Compound & Symmetry & Case & Method & Result \\
\hline
Sr2SiCN4 & C2/m & B substituting for Si, 1 in 4 & PBEsol & net spin magnetization integrated over the cell 0.997 μ_B; highest spin moment of any atom 0.270 μ_B \\
ScFe$_{12}$ & I4/mmm, No. 139 & Ru-on-Fe substitution (site 3 of 3), 1 in 24 & PET-OMat-S (machine-learned potential) & substitution energy 0.21 eV \\
La$_{2}$Ni$_{2}$SbP & P$\bar{6}$m2, No. 187 & Au-on-Ni substitution (next to 3 Sb), 1 in 8 & r2SCAN & electronic density of states near the Fermi level (within about 0.4 eV) 0.547 states/eV per atom \\
(110) Sc$_{2}$HfCu surface & P4/mmm, No. 123 & 4.4 Å film & HSE06 & calculated VBM–CBM gap 0.00 eV \\
TaRuRhGe & - & (100)-oriented film, about 8 Å thick, with Pt for the outermost Rh & PBEsol & electron work function 4.82 eV \\
(0001) Ti$_{3}$Nb$_{2}$Al$_{2}$ surface & R$\bar{3}$m, No. 166 & 20.0 Å film & r2SCAN & electronic density of states near the Fermi level (within about 0.2 eV) 1.113 states/eV per atom \\
Ni$_{2}$AuCu & I$\bar{4}$m2, No. 119 & - & r2SCAN+rVV10 & electronic density of states near the Fermi level (within about 0.4 eV) 0.874 states/eV per atom; spin polarisation near the Fermi level -64.05 %; highest spin moment of any atom 0.716 μ_B \\
Ta$_{5}$Rh & Cmmm, No. 65 & neutral Ta monovacancy (next to 4 Rh and 4 Ta), 36-atom cell & r2SCAN & average outward relaxation of the first-neighbor shell around the defect 0.004 angstrom; greatest distance moved by any host atom 0.074 angstrom \\